- 2-atom Ti cluster on CH<sub>3</sub>-terminated Si(111), with one CH<sub>3</sub> per top-layer Si atom, lowest-energy structure found, unreacted with the surface: rev-vdW-DF2 (remark: the same calculation in r2SCAN+rVV10 missed its lab check; may include a change of the surface itself; an atom lies within the surface; rests on an intact structure that is metastable against reacting with the surface; the flat form isn't level) per-atom energy with the bulk metal as zero 3.26 eV, energy released per atom on forming the adsorbed cluster from free gas-phase atoms (positive if exothermic) 2.13 eV
- 6-atom Co cluster on TiN(111) capped by 1 ML F occupying the N sites of the following layer, lowest-energy structure found, unreacted with the surface: r²SCAN+rVV10 (remark: this method missed its lab check; a larger cell may hold a lower, longer shape; rests on an intact structure that is metastable against reacting with the surface; an idealized termination; the reference is hcp Co, though this method puts fcc lower) per-atom energy with the bulk metal as zero 2.33 eV